DFT results

## Sc2TaNbO8 in P2, +1.2% uniaxial strain along [100]
DFT (PBEsol) results
calculated lowest direct bandgap: 3.674 eV